Computed values

r2SCAN meta-GGA gives Ta5Zn in Cmmm a mean atomic volume of 17.5 Å^3/atom. HSE06+D3 predicts that Cu2AuPS4 in I-42m (remark: with spin-orbit coupling) has a ΔE vs. competing phases of 42 meV/atom. r2SCAN+rVV10 predicts that NaCr4Tc(CO)20(C2HNF2)3(CN)F2 in P1 (remark: the magnetic order is undecided) has a largest atomic magnetic moment of 2.94 μB, a magnetisation μ_0M of 0.06 T and a lowest energy among non-FM spin configurations, referenced to FM of 0.0 meV per magnetic atom. r2SCAN+rVV10 predicts that ZnBe3Te4 in P-43m has a bulk modulus K of 59 GPa. r2SCAN+rVV10 gives CsRh4ZnAs3 in P4/mmm a mass per unit volume of 8.06 g/cm^3, a ΔE vs. competing phases of 129 meV/atom, a cohesive energy per atom of 4.39 eV per atom and a density of states at the Fermi level of 0.18 per eV per atom. r2SCAN meta-GGA gives SmDyAl2O6 in Pmn21 a formation enthalpy of -3.64 eV per atom. r2SCAN, by a search for non-collinear orders predicts that YMnB2 in Pnma has a net magnetisation with non-collinear spins allowed of 0.00 μB per formula unit. r2SCAN+U predicts that Mg4CoV3P16O48 in P-1 has a shear modulus of elasticity of 45 GPa and a Young's modulus of elasticity of 110 GPa. r2SCAN+rVV10 predicts that KSc3SnS6 in P2_1/m has a mean atomic volume of 22.8 Å^3/atom. the study of adsorption in HSE06 (starting from r2SCAN's structures) predicts that CaZn2P2(0001) surface in P-3m1 has a HSE06 adsorption energy of CO of -0.16 eV. the study of adsorption in HSE06 (starting from r2SCAN+rVV10's structures) predicts that rhenium(III) iodide(110) surface in P2_1/m (slab: large) has a HSE06 adsorption energy of CO of -0.41 eV. r2SCAN meta-GGA predicts that silver sulphide in Fd-3m has a net magnetic moment μ of 0.00 μB per atom. r2SCAN+U predicts that a neutral O vacancy (V_O) in caesium chromate in Pnma has a change in total cell magnetization due to one vacancy of 0.00 μB. r2SCAN+U predicts that Sr7CrTa4V4O24 in Pc has a bulk modulus K of 164 GPa. r2SCAN meta-GGA predicts that KMoO3F in P2_1/m has a formation enthalpy of -2.42 eV per atom. r2SCAN+U predicts that RbKNaFeF6 in F-43m has a shear modulus of elasticity of 29 GPa and a Young's modulus of elasticity of 72 GPa.